r²SCAN run on zincblende ZnSe [F-43m], nitrogen–indium complex (N(Se)–In(Zn)), charge 0, atom: Zn with 1 N at 1.99 Å and 3 Se at 2.51 to 2.54 Å, 2.0 Å from the defect finished: Zn Bader charge q (ground state) = 0.91 e, Bader charge difference Δq of Zn (defective minus pristine crystal) = 0.10 e
r²SCAN run on Nb2N [P-31m], Zn migration by the interstitial mechanism finished: net atomic charge of Zn from Bader analysis, lowest-energy state = -1.07 e, Zn magnetic moment in the lowest-energy configuration = 0 μB, defect relaxation volume in the ground state = 17.1 Å³, closest Zn-Nb contact in the lowest-energy structure = 2.37 Å, closest Zn-N contact in the lowest-energy structure = 2.72 Å
r²SCAN run on vanadium nitride (VN) [P-6m2], zinc interstitial defect (remark: a structure wasn't relaxed in its final electronic state) finished: Bader charge on Zn = 0.30 e, Zn magnetic moment = 0 μB, trace of the relaxation volume tensor = 16.6 Å³, minimum Zn-N distance = 1.79 Å, minimum Zn-V distance = 2.22 Å
r²SCAN run on vanadium nitride (V2N) [P-31m], vacancy-mediated migration of zinc, substituting for V, as a complex with a vacant V site (remark: a structure wasn't relaxed in its final electronic state) finished: q_Bader(Zn) at the transition state = 0.31 e, m_Zn at the TS = 0 μB, relaxation volume at the saddle point = 1.8 Å³, d_min(Zn-N) at the TS = 2.09 Å, d_min(Zn-V) at the TS = 2.66 Å
r²SCAN run on zirconium carbide (ZrC) [Fm-3m], zinc hopping between interstitial positions finished: net atomic charge of Zn from Bader analysis, lowest-energy state = 0.42 e, Zn magnetic moment in the lowest-energy configuration = 0 μB, defect relaxation volume in the ground state = 17.3 Å³, closest Zn-C contact in the lowest-energy structure = 2.05 Å, closest Zn-Zr contact in the lowest-energy structure = 2.35 Å
r2SCAN on r2SCAN+rVV10 geometries run on hydroxylated wurtzite ZnO(0001), with 5.6 bridging OH per nm², surface Zn atom (bonded to 3 O, and to C of the adsorbate; 1.2 Å below the adsorbate-free surface's top heavy atom) beside intact adsorbed acetylacetone (enol), coverage 0.92 per nm² (remark: the slab has an unscreened polarization field; at best metastable, as a reacted form is lower; a bond of the surface opens) finished: ground-state q_Bader(Zn) = 1.18 e, QTAIM charge of Zn in the presence of the core hole, including the hole's charge = 1.72 e
r²SCAN run on alpha-Al2O3 [R-3c], Y on Al's site next to Zn on Al's site, charge -1, atom: Zn with 6 O at 1.91 to 2.24 Å, part of the defect finished: Zn Bader charge q (ground state) = 1.34 e
r2SCAN on r2SCAN+rVV10 geometries run on SiO2(101) (α-cristobalite, OSiMe3: 2.4 nm⁻², OH: 2.4 nm⁻²), Zn atom (in a molecule with no bond to the surface; bonded to 2 C) of intact adsorbed ZnEt2, θ = 0.61 nm⁻² (remark: one of several forms of this termination) finished: ground-state q_Bader(Zn) = 0.81 e, QTAIM charge of Zn in the presence of the core hole, including the hole's charge = 1.36 e, extra electrons in the adsorbate's Bader volumes with the core hole relative to the ground state (overestimate of charge transfer) = 0.13